Simulation summary

We ran transition-state theory on RPBE-D3(0) on r2SCAN+rVV10 geometries on a single NH3 molecule on a suspended graphene membrane with one hydrogen-passivated pore (ten atoms of two fused rings removed, 8 edge sites, one H per site) (remark: not checked against measurements; rough, by a factor of ten or more; no tunnelling) and found that its log10 of the rate of crossing the barrier through the sheet in s⁻¹ (per opening, from the gas at 1 bar, 25 °C) is 7.1 and its log10 of the rate of crossing the barrier through the sheet in s⁻¹ (per opening, from the gas at 1 bar, 400 °C) is 6.6.